Within RPBE, (011)-twinned MnP-type NiSi with Si replaced by Al at the twin boundary (solute coverage of 1.51 nm⁻²) (remark: not checked against measurements; the solute's site lies off the boundary plane) is found to have a segregation energy relative to the equivalent site in bulk NiSi (negative if bound), most stable site of 0.06 eV.